{"formula": "Cu", "sg": "Fm3̄m", "case": "foreign Al atom on the (111) crystal face, unreconstructed, with the B step (close-packed, with a triangular microfacet), on the vicinal (332) surface with terraces 11.7 Å wide, one Al per 7.6 Å of step, with Al in place of a top-layer Cu atom in the terrace's middle", "xc": "DFT-PBEsol", "perpendicular distance d⊥ above the bulk-terminated terrace [Å]": 0.11, "minimum Al-Cu distance [Å]": 2.51}